Compound; Space group; Method; Result
Ag2InAlO4; No. 58; r2SCAN; "density ρ 6.87 g/cc; energy above the lowest-energy combination of other phases 40 meV atom⁻¹; crystal binding energy relative to isolated atoms 4.56 eV/atom"
Pa2InSb; No. 139; r2SCAN; bulk modulus 88 GPa
Y2Mn3Si; No. 166; r2SCAN; "density ρ 5.37 g/cc; energy above the lowest-energy combination of other phases 107 meV atom⁻¹; crystal binding energy relative to isolated atoms 4.06 eV/atom; electronic density of states at the Fermi level N(E_F) 0.61 per eV per atom"
Fe2W2O9; No. 167; r2SCAN; "maximum on-site magnetic moment 3.86 Bohr magnetons; saturation magnetisation μ_0M_s 0.00 T; ferromagnetic stabilization energy relative to the lowest competing magnetic order -24 meV per magnetic atom"
YAlB4; No. 55; r2SCAN; atomic volume 10 Å3/atom
TiTaNb2C4; R-3m; r2SCAN; bulk modulus 305 GPa
Na3Mg2Mo3O8; No. 199; r2SCAN+U, by a search for non-collinear orders; net moment μ_net with unconstrained spin directions 0.00 μB per formula unit
Sr3RuO5; Pcca; r2SCAN; "density ρ 5.60 g/cc; energy above the lowest-energy combination of other phases 12 meV atom⁻¹; crystal binding energy relative to isolated atoms 5.36 eV/atom; electronic density of states at the Fermi level N(E_F) 0.14 per eV per atom"